orthorhombic La2Pt6GaSi (Pmmn, No. 59) was studied in r²SCAN, where its mean atoms-in-molecules (AIM) basin volume for La equals 20.7 Å3, its mean atoms-in-molecules (AIM) basin volume for Pt equals 22.4 Å3, its mean atoms-in-molecules (AIM) basin volume for Ga equals 13.4 Å3 and its mean atoms-in-molecules (AIM) basin volume for Si equals 10.0 Å3.
Within r²SCAN, tetragonal Mg2Co5AlB2 (P4/mbm, No. 127) is found to have a mean atoms-in-molecules (AIM) basin volume for Mg of 4.9 Å3, a mean atoms-in-molecules (AIM) basin volume for Co of 14.6 Å3, a mean atoms-in-molecules (AIM) basin volume for Al of 6.2 Å3 and a mean atoms-in-molecules (AIM) basin volume for B of 8.2 Å3.
Within r²SCAN, trigonal Ba3MgRe2N6 (P-3m1, No. 164) is found to have a mean atoms-in-molecules (AIM) basin volume for Ba of 25.7 Å3, a mean atoms-in-molecules (AIM) basin volume for Mg of 5.3 Å3, a mean atoms-in-molecules (AIM) basin volume for Re of 22.7 Å3 and a mean atoms-in-molecules (AIM) basin volume for N of 17.2 Å3.
tetragonal Ca2La2Sb2N (I4/mmm, No. 139) was studied in r2SCAN+rVV10, where its mean atoms-in-molecules (AIM) basin volume for Ca equals 13.2 Å3, its mean atoms-in-molecules (AIM) basin volume for La equals 25.4 Å3, its mean atoms-in-molecules (AIM) basin volume for Sb equals 46.9 Å3 and its mean atoms-in-molecules (AIM) basin volume for N equals 17.1 Å3.